Computed values

We ran TASK on monoclinic Sr<sub>2</sub>SiO<sub>4</sub> (#11) (under 4 GPa) and found that its calculated band gap E<sub>g</sub> is 7.46 eV.
We ran DFT-HSE06 on tetragonal Mg<sub>3</sub>BeAs<sub>2</sub>O (#123) and found that its average volume per atom is 18.7 Å³/atom.
When CuAlCOCl4 (P-1) (-1% uniaxial strain along [100]) is calculated with r2SCAN+D3(BJ), the d<sub>max</sub> from Cu to its first coordination shell is 1.800 Å and the average lateral strain is 0.356 %.
When Sr2Au2AsPO8 (Amm2) is calculated with AM05 (remark: doubtful: it includes the strain energy of another functional's geometry), the ΔH<sub>f</sub> is -1.68 eV per atom.
When monoclinic magnesium cadmium zinc sulfide MgCd<sub>2</sub>ZnS<sub>4</sub> (#6) is calculated with MACE-MPA-0 (machine-learned potential), the Voigt–Reuss–Hill shear modulus is 18.93 GPa, the Young's modulus (Voigt–Reuss–Hill average) is 50.89 GPa, the ω<sub>max</sub>(Γ) of the simulation cell is 328.4 cm^-1, the ν<sub>H</sub> is 0.344, the longitudinal wave speed c<sub>L</sub> in a polycrystal is 4.547 km s⁻¹ and the S-wave velocity of the polycrystalline material is 2.216 km s⁻¹.
We ran PET-OMAD-S (machine-learned potential) on Ca3Se2Te (P-3m1) (at 1 GPa) (remark: without LO-TO splitting) and found that its top zone-centre optical mode is 251 cm^-1.
We ran DFT-HSE06 on trigonal Ba-Mg-Pd-Zn compound BaMgPd<sub>2</sub>Zn<sub>2</sub> (#164) and found that its electronic DOS in a window of about ±0.2 eV centered on the Fermi energy is 0.335 states/eV per atom.
We ran HISS on orthorhombic zirconium niobium tungsten phosphide ZrNb<sub>2</sub>WP<sub>4</sub> (#25) and found that its average volume per atom is 15.8 Å³/atom.